Computed values

| crystal | space group | case | theory | remark | result | lab value |
|---|---|---|---|---|---|---|
| PbHg2ZnTe4 | Amm2 | - | PBEsol | - | theoretical density 6.912 g cm⁻³; mean nearest-neighbor separation 2.770 Å; a-axis length 9.145 Å; length of lattice vector b 9.287 Å; c 13.40 Å | - |
| SrCaCr$_{2}$O$_{5}$ | Pmmm, orthorhombic | - | PBEsol | not the ground state | theoretical density 4.872 g cm⁻³; mean nearest-neighbor separation 2.032 Å; a-axis length 3.691 Å; length of lattice vector b 5.364 Å; c 5.365 Å; average distance from the Cr site to the atoms in its nearest-neighbour shell 1.887 Å | - |
| Hf$_{2}$TaNbN$_{4}$ | P3m1, trigonal | P3m1 order with 10% unlike pairs | r2SCAN | - | theoretical density 12.90 g cm⁻³; mean nearest-neighbor separation 2.220 Å; a-axis length 3.039 Å; c 22.11 Å | - |
| Li$_{2}$PbHfSe$_{4}$ | Pmm2, orthorhombic | - | PBEsol | - | theoretical density 6.497 g cm⁻³; mean nearest-neighbor separation 2.689 Å; a-axis length 3.885 Å; length of lattice vector b 5.399 Å; c 8.718 Å; average of the 6 shortest interatomic distances from the Hf site 2.674 Å | - |
| KSc$_{3}$VP$_{4}$ | P$\bar{4}$3m, cubic | -2.4% biaxial strain in the (001) plane | LDA | - | theoretical density 2.547 g cm⁻³; mean nearest-neighbor separation 2.454 Å; minimum distance from Sc to its nearest neighbors 2.545 Å; maximum distance from Sc to its first-shell neighbors 2.549 Å; lattice strain perpendicular to the (001) planes 2.880 % | - |
| Re$_{3}$Bi$_{2}$S$_{3}$ | P$\bar{6}$2m, hexagonal | - | PBEsol | - | theoretical density 11.62 g cm⁻³; mean nearest-neighbor separation 2.489 Å; a-axis length 7.078 Å; c 3.534 Å; average of the 14 shortest interatomic distances from the Bi site 3.064 Å | - |
| CdGaAlSe$_{4}$ | I$\bar{4}$, tetragonal | - | r2SCAN | - | theoretical density 4.767 g cm⁻³; mean nearest-neighbor separation 2.441 Å; a-axis length 5.817 Å; c 10.81 Å; average of the 4 shortest interatomic distances from the Cd site 2.656 Å | - |
| AgCu$_{2}$Al | P3m1, trigonal | - | PBE | - | theoretical density 7.632 g cm⁻³; mean nearest-neighbor separation 2.562 Å; a-axis length 4.281 Å; c 10.78 Å; average of the 14 shortest interatomic distances from the Al site 2.828 Å | - |
| HfSi$_{2}$O$_{6}$ | C222, orthorhombic | - | PBE | - | theoretical density 3.524 g cm⁻³; mean nearest-neighbor separation 1.665 Å; a-axis length 5.215 Å; length of lattice vector b 9.917 Å; c 6.025 Å; average of the 4 shortest interatomic distances from the Hf site 1.950 Å | - |
| RuRhAl2 | P2/m | P4/mmm order | r2SCAN | - | theoretical density 8.116 g cm⁻³; mean nearest-neighbor separation 2.578 Å | - |
| Zr$_{3}$Si$_{3}$N$_{8}$ | Pm, monoclinic | - | PBE | - | theoretical density 4.034 g cm⁻³; mean nearest-neighbor separation 1.833 Å; a-axis length 8.209 Å; length of lattice vector b 3.176 Å; c 8.315 Å; conventional unit cell angle β 116.8 degrees | - |
| Ba$_{2}$ZnH$_{6}$ | I4/mmm, tetragonal | - | PBEsol | - | theoretical density 4.891 g cm⁻³; mean nearest-neighbor separation 2.139 Å; a-axis length 4.011 Å; c 14.61 Å; average of the 8 shortest interatomic distances from the Ba site 2.709 Å | - |
| ZrSi$_{2}$O$_{6}$ | C222, orthorhombic | at 12 GPa | PBE | - | theoretical density 3.154 g cm⁻³; mean nearest-neighbor separation 1.648 Å; average of the 4 shortest interatomic distances from the Zr site 1.945 Å | - |
| SiSn | P$\bar{3}$m1, trigonal | - | PBEsol | - | theoretical density 4.605 g cm⁻³; mean nearest-neighbor separation 2.533 Å; a-axis length 4.150 Å; c 7.099 Å; average of the 4 shortest interatomic distances from the Sn site 2.691 Å | - |
| Sc$_{6}$MgCdC$_{2}$ | Fm$\bar{3}$m, cubic | +3% biaxial strain in the (001) plane | PBEsol | - | theoretical density 3.689 g cm⁻³; mean nearest-neighbor separation 2.466 Å; minimum distance from C to its nearest neighbors 2.216 Å; maximum distance from C to its first-shell neighbors 2.338 Å; lattice strain perpendicular to the (001) planes -2.381 % | - |
| CdNbSb$_{2}$ | P3m1, trigonal | - | PBE | - | theoretical density 6.605 g cm⁻³; mean nearest-neighbor separation 2.783 Å; a-axis length 4.628 Å; c 6.082 Å; average of the 4 shortest interatomic distances from the Nb site 2.832 Å | - |
| Pb$_{4}$SiGe$_{3}$ | Pm, monoclinic | - | PBE | - | theoretical density 6.896 g cm⁻³; mean nearest-neighbor separation 2.637 Å; a-axis length 7.613 Å; length of lattice vector b 4.370 Å; c 7.780 Å; conventional unit cell angle β 90.06 degrees | - |
| AgGaSeTe | R3m | - | r2SCAN+D3(BJ) | - | theoretical density 6.296 g cm⁻³; mean nearest-neighbor separation 2.554 Å; a-axis length 3.719 Å; c 25.38 Å; average of the 4 shortest interatomic distances from the Ag site 2.712 Å | - |
| In$_{4}$SbP$_{3}$ | P$\bar{4}$3m, cubic | +2.4% biaxial strain in the (001) plane | LDA | - | theoretical density 5.104 g cm⁻³; mean nearest-neighbor separation 2.592 Å; minimum distance from Sb to its nearest neighbors 2.737 Å; maximum distance from Sb to its first-shell neighbors 2.737 Å; lattice strain perpendicular to the (001) planes -2.769 % | - |
| Zn$_{4}$AsI$_{5}$ | I4/mmm, tetragonal | - | PBE+D3(BJ) | - | theoretical density 5.370 g cm⁻³; mean nearest-neighbor separation 2.692 Å; a-axis length 5.538 Å; c 19.58 Å; average distance from the Zn site to the atoms in its nearest-neighbour shell 2.775 Å | - |
| GeSSe | P3m1 | - | PBE+D3(BJ) | - | theoretical density 4.897 g cm⁻³; mean nearest-neighbor separation 2.495 Å; a-axis length 3.500 Å; c 11.74 Å; average of the 6 shortest interatomic distances from the Ge site 2.495 Å | GeSSe (α): density 4 g/cm³ |
| vacancy-ordered double perovskite Rb$_{2}$SnCl$_{6}$ | Fm$\bar{3}$m, cubic | +1.5% uniaxial strain along [110] | PBEsol | - | theoretical density 3.212 g cm⁻³; mean nearest-neighbor separation 2.695 Å; minimum distance from Cl to its nearest neighbors 2.443 Å; maximum distance from Cl to its first-shell neighbors 2.448 Å; average strain perpendicular to the loading direction -0.379 % | - |
| MoRu$_{3}$ | Pm$\bar{3}$m, cubic | - | PBEsol | - | theoretical density 11.99 g cm⁻³; mean nearest-neighbor separation 2.693 Å; a-axis length 3.809 Å; average of the 12 shortest interatomic distances from the Mo site 2.693 Å | - |
| rutile-type WO$_{2}$ | - | - | PBE | - | theoretical density 10.55 g cm⁻³; mean nearest-neighbor separation 1.984 Å; a-axis length 5.005 Å; c 2.711 Å; average of the 6 shortest interatomic distances from the W site 2.037 Å | WO2 (P21/c): density 11.05 g/cm³ |